Calculations on Cd3In (Immm) (-0.8% uniaxial strain along [100]) with DFT (PBEsol) (remark: doubtful) yield an E(ε) − E(0) of 0.639 meV per atom.
Calculations on Cd2ZnSSe2 (Cm) (+1% biaxial strain in the (100) plane) with DFT (PBEsol) yield an E(ε) − E(0) of 1.099 meV per atom and a mean in-plane normal stress in the tension-positive convention of 0.787 GPa.
Calculations on monoclinic InGaO3 (Cm, No. 8) (-0.8% uniaxial strain along [001]) with CHGNet 0.3.0 (machine-learned potential) yield an E(ε) − E(0) of 0.286 meV per atom and a uniaxial stress (tension positive) of -0.993 GPa.
Calculations on K2MnCoF6 (P4/mmm) (+2.4% uniaxial strain along [100]) with PET-OMat-S (machine-learned potential) (remark: not the ground state) yield an E(ε) − E(0) of 2.288 meV per atom and a uniaxial stress (tension positive) of 2.001 GPa.
Calculations on tetragonal Y2Sc2InN5 (I4mm, No. 107) (+2% biaxial strain in the (001) plane) with DFT (PBEsol) yield an E(ε) − E(0) of 10.28 meV per atom and a mean in-plane normal stress in the tension-positive convention of 6.314 GPa.
Calculations on orthorhombic Mn2Co3Ni3 (Pmm2, No. 25) (+2.25% shear strain between [100] and [001]) with PET-OMat-S (machine-learned potential) yield an E(ε) − E(0) of 2.290 meV per atom and a tangential stress of 2.917 GPa.
Calculations on trigonal InGa5N6 (P31m, No. 157) (-1% biaxial strain in the (10-10) plane) with GFN1-xTB (tight binding) yield an E(ε) − E(0) of 1.549 meV per atom and a mean in-plane normal stress in the tension-positive convention of -1.874 GPa.
Calculations on 2H-Si0.5Ge0.5 (+1% uniaxial strain along [1-100]) with Tersoff (force field) yield an E(ε) − E(0) of 0.967 meV per atom and a uniaxial stress (tension positive) of 1.451 GPa.
Calculations on monoclinic Y2GeSiO7 (Cm, No. 8) (+0.75% uniaxial strain along [001]) with MACE-MPA-0 (machine-learned potential) yield an E(ε) − E(0) of 0.258 meV per atom and a uniaxial stress (tension positive) of 0.791 GPa.
Calculations on tetragonal ordered Hf0.8Zr0.2N (I4/mmm, No. 139) (-2% biaxial strain in the (001) plane) with DFT (r2SCAN) (remark: doubtful) yield an E(ε) − E(0) of 20.99 meV per atom.
With rigid-ion Morse (force field), we obtain for rhombohedral zinc metasilicate (R32, No. 155) (-3% uniaxial strain along [0001]) an E(ε) − E(0) of 10.91 meV per atom and a uniaxial stress (tension positive) of -12.97 GPa.
Calculations on trigonal ordered Mg0.5Zn0.5Se (P3m1, No. 156) (+0.75% uniaxial strain along [11-20]) with PET-OMat-S+D3(BJ) (machine-learned potential) yield an E(ε) − E(0) of 0.233 meV per atom and a uniaxial stress (tension positive) of 0.407 GPa.
Calculations on w-boron nitride (P63mc, No. 186) (-1.6% uniaxial strain along [11-20]) with DFT (PBE) yield an E(ε) − E(0) of 4.503 meV per atom and a uniaxial stress (tension positive) of -15.17 GPa.
Calculations on orthorhombic Fe4PtPdNi2 (Pmm2, No. 25) (-4.5% biaxial strain in the (100) plane) with EAM (force field) yield an E(ε) − E(0) of 23.35 meV per atom and a mean in-plane normal stress in the tension-positive convention of -7.907 GPa.
With DFT (PBEsol), we obtain for tetragonal ordered Sc0.75In0.25N (I4/mmm, No. 139) (-1% biaxial strain in the (001) plane) an E(ε) − E(0) of 3.101 meV per atom and a mean in-plane normal stress in the tension-positive convention of -4.334 GPa.
With SevenNet-l3i5 (machine-learned potential), we obtain for tetragonal SnGeSeTe (P4mm, No. 99) (+3% uniaxial strain along [100], other dimensions held) an E(ε) − E(0) of 2.255 meV per atom and a uniaxial stress (tension positive) of 0.771 GPa.